First-principles data

r2SCAN+rVV10 with HSE06 band edges run on InAs(110) grown on hexagonal BN(0001) finished: VBO (film − the substrate) = 1.64 eV, CBO (film − the substrate) = -3.59 eV
r2SCAN with HSE06 band edges run on NbZn3/6H-SiC(0001) interface (remark: this method failed its lab check) finished: barrier height Φ_Bn = 0.89 eV, barrier height Φ_Bp = 2.02 eV
DFT-r2SCAN run on TiCu on Ge(001) finished: γ_int = -0.30 J/m²
r2SCAN+rVV10 with HSE06 band edges run on Mo(110) contact on CaZrO3(100) (remark: this method failed a lab check: a barrier's change between two metals on one substrate) finished: barrier height Φ_Bn = 1.10 eV, barrier height Φ_Bp = 4.53 eV